- C8H5NO2 (P-1): r2SCAN+rVV10 effective electron mass at 6° to the c direction 1.5 m_e, conduction-band effective mass at 7° from the a axis 4.1 m_e, me* at 6° from the (010) plane normal 24 m_e
- Y2O3 (P21/m, monoclinic): r²SCAN me*[010] 0.68 m_e, me* at 6° from the ab-plane normal 1.0 m_e, conduction-band effective mass at 6° from the a axis 1.9 m_e
- Sr3SnAt2 (Immm, orthorhombic): r2SCAN+rVV10 electron effective mass along the a axis 0.17 m_e, effective mass of electrons along the crystallographic c axis 0.26 m_e, me*[010] 0.52 m_e
- Rb2PrHoO4 (P2/m): r²SCAN electron effective mass me* at 5° to [10−1] 0.51 m_e, electron effective mass me* at 12° to [101] 0.70 m_e, me*[010] 0.72 m_e